DFT results

With PBE, we obtain for tetragonal WCrN [#129] a volumetric mass density of 12.80 g/cc, a mean distance to the closest neighbouring atom of 2.071 Å, a lattice parameter a of 2.973 Å, a c-axis lattice parameter of 7.335 Å and a mean bond length between the W site and its 5 nearest neighbours of 2.166 Å. Calculations on LiMn2S4 [Fd-3m] (-0.75% uniaxial strain along [110]) with PBE yield a volumetric mass density of 3.414 g/cc, a mean distance to the closest neighbouring atom of 2.341 Å, a smallest first-neighbour distance of sulfur of 2.338 Å, a maximum first-shell S–neighbour separation r_max of 2.349 Å and an avg. transverse strain εT of 0.210 %. With LDA, we obtain for cubic V2GaO4 [#227] ((110) in-plane biaxial strain of -2%) a volumetric mass density of 5.865 g/cc, a mean distance to the closest neighbouring atom of 1.860 Å, a smallest first-neighbour distance of oxygen of 1.802 Å, a maximum first-shell O–neighbour separation r_max of 2.005 Å and an out-of-plane strain normal to (110) of 2.564 %. Calculations on rhombohedral LaBiAl2O6 [#155] with PBE yield a volumetric mass density of 7.438 g/cc, a mean distance to the closest neighbouring atom of 2.028 Å, a lattice parameter a of 5.413 Å, a c-axis lattice parameter of 13.14 Å and a mean bond length between the Bi site and its 3 nearest neighbours of 2.415 Å. With PBEsol, we obtain for orthorhombic ZrSi [#65] a volumetric mass density of 5.654 g/cc, a mean distance to the closest neighbouring atom of 2.738 Å, a lattice parameter a of 3.893 Å, a unit-cell edge length b of 4.675 Å, a c-axis lattice parameter of 3.850 Å and a mean bond length between the Zr site and its 12 nearest neighbours of 2.936 Å. Experiment gives ZrSi (B27 orthorhombic, Pnma) a density of 5.56 g/cm³. With rVV10, we obtain for BP [Fmm2] a volumetric mass density of 2.055 g/cc, a mean distance to the closest neighbouring atom of 1.856 Å, a lattice parameter a of 3.219 Å, a unit-cell edge length b of 7.539 Å, a c-axis lattice parameter of 5.565 Å and a mean bond length between the P site and its 3 nearest neighbours of 1.857 Å. Experimentally, BP (sphalerite, F-43m) has a density of 2.97 g/cm³ (theoretical (X-ray) density). With rVV10, we obtain for AlB3N2As2 [Pmm2] a volumetric mass density of 3.501 g/cc, a mean distance to the closest neighbouring atom of 1.673 Å, a lattice parameter a of 2.607 Å, a unit-cell edge length b of 5.509 Å, a c-axis lattice parameter of 7.836 Å and a mean first-shell distance ⟨R⟩ for the As site of 2.112 Å. Calculations on monoclinic AlNbP2I2 [#10] with PBE+D3(BJ) yield a volumetric mass density of 5.106 g/cc, a mean distance to the closest neighbouring atom of 2.552 Å, a lattice parameter a of 6.075 Å, a unit-cell edge length b of 3.705 Å, a c-axis lattice parameter of 6.426 Å and a β (conventional cell) of 101.6 degrees. Calculations on rhombohedral Hf2CN [#166] with PBE yield a volumetric mass density of 13.11 g/cc, a lattice parameter a of 3.248 Å and a mean bond length between the Hf site and its 6 nearest neighbours of 2.297 Å. With PBE, we obtain for orthorhombic ZnCdCu2F8 [#67] a volumetric mass density of 5.243 g/cc, a mean distance to the closest neighbouring atom of 1.978 Å, a lattice parameter a of 7.563 Å, a unit-cell edge length b of 10.23 Å and a c-axis lattice parameter of 7.477 Å. Calculations on tetragonal CuSn2ZnO4 [#129] with PBE+D3(BJ) yield a volumetric mass density of 6.126 g/cc, a mean distance to the closest neighbouring atom of 2.049 Å, a lattice parameter a of 3.848 Å, a c-axis lattice parameter of 15.76 Å and a mean bond length between the Cu site and its 4 nearest neighbours of 1.960 Å. With PBEsol, we obtain for trigonal Li2SnGa2As [#156] a volumetric mass density of 5.045 g/cc, a mean distance to the closest neighbouring atom of 2.714 Å, a lattice parameter a of 4.508 Å, a c-axis lattice parameter of 6.489 Å and a mean bond length between the Sn site and its 10 nearest neighbours of 2.959 Å. Calculations on In2Te2S [R-3m] with PBE+D3(BJ) yield a volumetric mass density of 6.284 g/cc, a mean distance to the closest neighbouring atom of 2.870 Å, a lattice parameter a of 4.073 Å, a c-axis lattice parameter of 28.52 Å and a mean bond length between the In site and its 6 nearest neighbours of 2.877 Å. Calculations on tetragonal SrTiO3 [#99] with PBEsol yield a volumetric mass density of 5.138 g/cc, a mean distance to the closest neighbouring atom of 2.085 Å, a lattice parameter a of 3.898 Å, a c-axis lattice parameter of 3.904 Å and a minimum distance from Ti to any other atom of 1.900 Å. Experiment gives SrTiO3 (Pm-3m) a density of 5.11 g/cm³ (theoretical full density). With PBE, we obtain for cubic CoPt [#221] a volumetric mass density of 15.37 g/cc, a mean distance to the closest neighbouring atom of 2.613 Å, a lattice parameter a of 3.017 Å and a mean bond length between the Pt site and its 8 nearest neighbours of 2.613 Å. As measured, CoPt (P4/mmm) has a density of 15.5 g/cm³. With PBEsol, we obtain for fcc Au ((001) in-plane biaxial strain of -2.25%) a volumetric mass density of 19.36 g/cc, a mean distance to the closest neighbouring atom of 2.821 Å, a smallest first-neighbour distance of gold of 2.821 Å, a maximum first-shell Au–neighbour separation r_max of 2.913 Å and an out-of-plane strain normal to (001) of 3.998 %. In the lab, unstrained Au (fcc, Fm-3m) shows a density of 19.32 g/cm³ (273 K).